First-principles data

- NaCl-type lanthanum monosulfide, (001) in-plane biaxial strain of +3%, no out-of-plane cell relaxation: DFT-r2SCAN resistivity at 300 K 24.8 μΩ cm [lab value: unstrained LaS (NaCl type, Fm-3m): resistivity 30 μΩ cm]
- hcp cadmium metal: DFT-PBEsol resistivity at 300 K 7.8 μΩ cm [lab value: resistivity 6.83 μΩ cm (273 K, electrodeposit)]
- D022 NbAl3 (I4/mmm), at 5 GPa: DFT-PBEsol (remark: doubtful) resistivity at 300 K 17.8 μΩ cm
- platinum (Fm$\bar{3}$m), +4.5% [110] uniaxial strain, lateral dimensions fixed: DFT-r2SCAN resistivity at 300 K 14.0 μΩ cm [lab value: unstrained Pt (cubic, Fm-3m): resistivity 10.5 μΩ cm (293 K)]
- HfTaTi2N4 (I-4m2): DFT-PBEsol resistivity at 300 K 24.3 μΩ cm
- ε-dititanium nitride (P4$_{2}$/mnm), (001) plane strained biaxially by +3.6%: DFT-r2SCAN resistivity at 300 K 33.8 μΩ cm
- SrAl$_{2}$Ga$_{2}$ (P$\bar{3}$m1): DFT-PBEsol resistivity at 300 K 26.4 μΩ cm
- elemental silver (Fm$\bar{3}$m), (001) in-plane biaxial strain of +1.5%, no out-of-plane cell relaxation: DFT-r2SCAN resistivity at 300 K 2.0 μΩ cm [lab value: unstrained Ag (Fm-3m): resistivity 1.61 μΩ cm (bulk)]